Computed values

## rutile-type TiO2 with 2 substitutional In on the Ti sublattice and 1 vacancy on the O sublattice per 16-formula-unit cell, lowest-energy configuration found, relaxed to zero stress, space group P1, ideal rutile axes with a ≤ b, single domain at 0 K and constant strain
PBEsol results
remark: the same calculation in r2SCAN+rVV10 missed its lab check; the rutile cell can't hold a distortion that may lower it; undoped rutile TiO2 comes out much too soft
effective dielectric constant along the c axis over a ±1 MV/cm field range: 154
induced polarization at 1 MV/cm in the stiffer direction along the c axis: 12.91 μC/cm²
volumetric energy density stored at a c-axis bias of 1 MV/cm of the stiffer polarity: 6.18 J/cm³
change in c-axis polarization on applying 1 MV/cm along c with the softer polarity: 14.11 μC/cm²
stored energy density at 1 MV/cm along c (softer field polarity): 6.98 J/cm³

## amorphous In2O3, H atom (of a hydroxyl; nearest O at 0.986 and 1.88 Å; its O has In at 2.23 Å (which has 6 O), In at 2.38 Å (5 O), In at 2.59 Å (5 O)) at interstitial H (charge -1; as a hydroxyl; nearest metals In at 2.5 Å, In at 2.6 Å, In at 2.8 Å, In at 2.9 Å and In at 3.0 Å)
r2SCAN results
remark: such values missed their lab check, which had only other elements; a learned potential made the glass; it may ionize in a larger cell; metals trap two of the electrons, and in HSE06 such forms are almost never as stable as charge +1; includes a lasting rearrangement of the glass
²H C_Q: 0.232 MHz
asymmetry ηQ of the quadrupole coupling tensor: 0.07

## HfS2 (space group P-3m1), cleavage on the (0001) plane, 1T polytype, cut between atomic planes 3.00 Å apart, with S outermost on both sides
rev-vdW-DF2 on rescaled r2SCAN+rVV10 geometries results
remark: not checked against measurements
ideal work of separation to form two surfaces relaxed with (1×1) periodicity: 0.321 J/m2
sum of the unrelaxed surface energies of the two cleavage faces (γ1 + γ2): 0.321 J/m2
critical cleavage stress σc (rigid blocks, estimated at the separation where the r2SCAN+rVV10 stress peaks): 1.60 GPa

## HCOOH(a) → HCOO(a) + H(a) on Ru(0001) precovered with 1.3 1,5-COD/nm², 1.59 nm² cell, cod: 1,5-cyclooctadiene
r2SCAN+rVV10//rev-vdW-DF2 results
remark: the same calculation in rev-vdW-DF2 missed its lab check on clean surfaces' barriers; any barrier to entering the layer is left out
transition-state energy referenced to the vapor-phase reactant: -0.69 eV

## NbCl5 adsorbed on a silicon-terminated NbSi2(10-12) slab precovered with 7.8 chlorine atoms per nm², supercell area of 1.53 nm²
r2SCAN+rVV10//rev-vdW-DF2 results
remark: the same calculation in rev-vdW-DF2 missed its lab check on clean surfaces; the surface itself rearranges; it may split as it lands; the layer has a lower arrangement that the search missed; the clean surface was searched harder than the layer; it binds differently on the clean surface
adsorption energy penalty vs. the clean surface (positive = weaker binding): 2.18 eV

## a-Al2O3 with a surface fluorine concentration of 7.2 at./nm², etch step *AlF2 + HF(g) → *AlF2-F + H (on 1 O) (HF splitting its H-F bond), initial bonded neighbors of the site's Al atom: F 1.65 Å, F 1.72 Å, O 1.79 Å, O 1.82 Å, 1.11 nm² slab cell
r2SCAN+rVV10 results
remark: one patch of a glass that a learned potential made; one site of one small amorphous model; the surface is metastable, as it has a lower form
ZPE(TS) − ZPE(adsorbed reactant): -0.04 eV
zero-point energy correction to the TS energy with respect to the isolated reactants: 0.02 eV
zero-point energy correction to the adsorption energy prior to reaction: 0.06 eV
zero-point energy correction to the reaction energy relative to the separated reactants: 0.13 eV

## MgO (space group Fm-3m, #225), oxygen-site fluorine paired with magnesium-site titanium, charge 0, spin 3/2, about Cs symmetry, nucleus: O with 6 Mg at 2.10 to 2.13 Å, 3.58 Å from the atom with the most spin, mean of 2 alike
HSE06 results
integrated p spin density inside the atomic PAW sphere: 0.003 electrons

## ZrC (space group Fm-3m, #225), vacancy-assisted osmium migration, on the Zr sublattice, in a pair with one Zr vacancy
r2SCAN results
Bader atomic charge of osmium in the transition-state configuration: 0.47 e
magnetic moment of Os at the transition state: 0 Bohr magnetons
V_rel (saddle point): 4.9 Å³
nearest osmium-carbon distance at the transition state: 1.90 Å